First-principles data

GeSi2N4 in P21/m, monoclinic, +1% (100) biaxial strain, out-of-plane dimension fixed by DFT-PBE => mean nearest-neighbour (NN) spacing 1.767 Å, shortest N–neighbor distance in the first coordination shell 1.747 Å, longest N bond length in the first coordination shell 1.874 Å